Computed values

When substitutional Mg–V_Ru pair diffusion along the Σ3 (111)[11̄0] symmetric tilt grain boundary in CsCl-type RuAl is calculated with r²SCAN (remark: not checked against measurements), the migration barrier Em, [11̄0] direction is 2.95 eV, the migration barrier Em, [112̄] direction is 2.95 eV, the migration barrier along the easiest direction, referenced to bulk is 0.60 eV and the migration barrier in the easiest direction minus the bulk's, plus the segregation energy is -0.63 eV.
We ran r²SCAN on diffusion of the interstitial O along the coincidence interface of RuAl(110) with Ta-terminated WC-type TaN(0001) (matched at 6:10 surface cells, rotated by 24.7°, TaN strained by 1.6% and -0.5%) (remark: this method missed its lab check; an idealized interface) and found that its migration barrier Em, [001] direction is 1.76 eV, its migration barrier Em, [11̄0] direction is 1.89 eV, its migration barrier along the easiest direction, referenced to bulk is 0.16 eV and its migration barrier in the easiest direction minus the bulk's, plus the segregation energy is -1.54 eV.
When Al migration by the vacancy mechanism in RhAl (space group Pm-3m) (self-diffusion) is calculated with PBEsol on r²SCAN geometries (remark: not checked against measurements; activation energies built on it missed their lab check), the barrier to long-range 3D migration is 2.11 eV.
We ran GGA-PBEsol on diffusion of Si-site As via Si vacancies in β-CSi (path: the lowest for long-range travel, charge 0) (remark: not checked against measurements) and found that its activation energy for migration is 5.10 eV.